{"compound": "surface step Al(C2H5)3(ads) → Al(C2H5)2(ads) + C2H5(ads) on Al/Co-terminated CoAl(110) with a preadsorbed CH2CHCH2 coverage of 2.2 nm⁻²", "system": "A = 0.91 nm²", "method": "RPBE//rev-vdW-DF2", "remark": "no saddle, as the path falls straight to the products", "highest energy on the proposed pathway, relative to the vapor-phase reactant [eV]": 1.15}
{"compound": "In2O3 (amorphous)", "system": "O atom (bonded to 3 In; 3.67 Å from the defect) at an O vacancy with one H 2.5 Å away (charge -1; as H on metal; the missing O was bonded to 3 In; the metals nearest to the vacant site are In at 1.7 Å, In at 2.0 Å, In at 2.5 Å, In at 3.3 Å and In at 4.0 Å)", "method": "r2SCAN meta-GGA", "remark": "not checked against measurements; a learned potential made the glass; it may ionize in a larger cell; metals trap two of the electrons, and in HSE06 such forms are almost never as stable as charge +1; without the cell's charged background, about 0.2 eV higher per unit of positive charge; with the core hole its sign may differ", "initial-state O 1s core-level shift (CLS) from the mean O binding energy in the defect-free film [eV]": -0.44, "initial-state chemical shift of the O 1s XPS binding energy from the same atom's defect-free value [eV]": -0.24}
{"compound": "Al substituting for Co at the coincidence interface of B20 CoSi(001) with Ti-terminated TiN(111)", "system": "substitution at the most open Co site, coverage one solute per 1.15 nm², 6 and 15 surface cells matched, relative rotation 0°, TiN strained 1.5% and -2.4%", "method": "r2SCAN meta-GGA", "remark": "not checked against measurements; an idealized interface, with no sites tried inside the TiN; r2SCAN probably overstates its magnetism; the host has moments that may be an artifact; the interface was relaxed in a higher electronic state", "E_seg relative to a substitutional site in bulk CoSi (negative if bound) [eV]": -1.30}
{"compound": "T-phase (P42/nmc) ZrO2 (110) film with 6 layers of metal ions and vacuum on both sides", "system": "H2O adsorbed on both surfaces at 4 per 26 Å² each, indexed to lattice parameters 3.6, 3.6 and 5.2 Å", "method": "r2SCAN on r2SCAN+rVV10 geometries", "remark": "the same calculation in r2SCAN+rVV10 missed its lab check; the bare film is only metastable", "average adsorption energy E_ads per H2O molecule, referenced to the clean slab (negative if favourable) [eV]": -1.204}
{"compound": "additional ruthenium atom in the amorphous CaMgSi2O6 matrix", "system": "in charge state +2, mean value across supercells", "method": "r2SCAN+rVV10 on r2SCAN geometries", "remark": "not checked against measurements; a learned potential made the glass; a lower path may be missing", "migration barrier over 10 Å from the lowest-energy site [eV]": 2.63}
{"compound": "gas-phase reaction Ti(CH3)Cl3 + HCOOH → Ti(HCOO)Cl3 + CH4", "method": "ωB97X-D3(BJ)", "ΔS‡ (298 K, 1 bar, singlet path, vs. separated reactants) [J/(mol K)]": -182.8, "vibrational zero-point component of Δ‡H on the singlet PES referenced to the separated reactants [kJ/mol]": -1.6}
{"compound": "elementary step CHC* → CH* + C* on RuAl(110) with mixed Al/Ru termination", "method": "RPBE//rev-vdW-DF2", "energy barrier for the surface reaction from the adsorbed initial state [eV]": 1.17}
{"compound": "alpha-quartz silicon(IV) oxide", "space_group": "P3_221", "system": "Va_Si-S_O complex, C1-symmetric defect with net charge 0", "method": "PBEsol at r2SCAN's lattice", "remark": "the defect's name may not fit its relaxed structure", "mean S–O distance (defect S to 2 O neighbours) [angstrom]": 1.615}
{"compound": "cubic boron nitride", "system": "B-site vanadium, charge +1, spin 1/2, about D2d symmetry, nucleus: B with 4 N at 1.55 to 1.57 Å, 4.44 Å from the atom with the most spin, mean of 8 alike", "method": "r2SCAN on HSE06 geometries", "nuclear quadrupole coupling constant of ¹¹B [MHz]": -0.18, "atomic spin population (Voronoi partitioning) [electrons]": 0.000}
{"compound": "HfO2", "space_group": "Pca21", "system": "Re on Hf's site", "method": "r2SCAN meta-GGA", "shortest Re–O bond length, q = -5 [angstrom]": 2.05, "off-center displacement of Re (charge state -5) [angstrom]": 0.96}
{"compound": "the gas-phase silylation Ir(cod)Cp + SiH4 → Ir(SiH3)(cod) + CpH", "system": "cod: 1,5-cyclooctadiene", "method": "ωB97X-D3(BJ)", "singlet TS entropy with respect to the isolated reactants (step 1 of 2, 298 K, 1 bar) [J/(mol K)]": -151.5, "zero-point part of the activation enthalpy with respect to the separated reactants in step 1 of the 2-step singlet mechanism [kJ/mol]": 4.9}
{"compound": "amorphous oxide of In and Ga in the atomic ratio 1:2", "system": "O atom (bonded to 3 Ga; 2.57 Å from the defect) at interstitial H (charge -1; as a hydroxyl; nearest metals Ga at 2.5 Å, Ga at 2.6 Å, In at 2.6 Å, Ga at 2.8 Å and In at 2.8 Å)", "method": "r2SCAN meta-GGA", "remark": "not checked against measurements; a learned potential made the glass; metals trap two of the electrons, and in HSE06 such forms are almost never as stable as charge +1; includes a lasting rearrangement of the glass; without the cell's charged background, about 0.2 eV higher per unit of positive charge; with the core hole its sign may differ", "initial-state O 1s core-level shift (CLS) from the mean O binding energy in the defect-free film [eV]": 0.38, "initial-state chemical shift of the O 1s XPS binding energy from the same atom's defect-free value [eV]": 0.14}
{"compound": "HCOO adsorbed on Rh(211) precovered with 1.7 acac per nm²", "system": "1.78 nm² cell, acac: acetylacetonate", "method": "r2SCAN+rVV10//rev-vdW-DF2", "remark": "the same calculation in rev-vdW-DF2 missed its lab check on clean surfaces; the slab's lower magnetic state isn't used", "ΔEf (vs. H2O(g), CH4(g), H2(g)) [eV]": 0.78}
{"compound": "H interstitial close to the Si(001)/HfO2 interface", "system": "0.2 Å into the Si from interface 1, the upper (001) face of Si against HfO2, bonded to 1 O at charge +1, bonded to 2 Hf at charge -1", "method": "r2SCAN meta-GGA", "remark": "one site in one model; shallow levels aren't counted; its depth differs with its charge", "thermodynamically stable charge state across the entire band gap of Si [e]": 1}
{"compound": "Ti2CN", "space_group": "I41/amd", "system": "Zr migration by the vacancy mechanism, an ordered alloy, on Ti's site, paired with a vacancy of Ti", "method": "RPBE on r2SCAN geometries", "remark": "not checked against measurements; activation energies built on it missed their lab check", "diffusion barrier along [100] [eV]": 4.35, "upper bound on the migration barrier for three-dimensional diffusion [eV]": 4.75, "highest saddle-point energy for solute jumps, relative to the most stable solute–vacancy pair [eV]": 4.02}
{"compound": "Si2H6 adsorbed on Si-terminated Mo3Si(110) precovered with 3.7 PF3 per nm²", "system": "1.35 nm² cell", "method": "optB88-vdW//rev-vdW-DF2", "remark": "the same calculation in rev-vdW-DF2 missed its lab check on clean surfaces; the layer rearranges into a higher form than its reference, and a lower one may exist; an adsorbate has partly split", "coverage-induced change in adsorption energy from the clean surface (positive if weaker) [eV]": 0.66}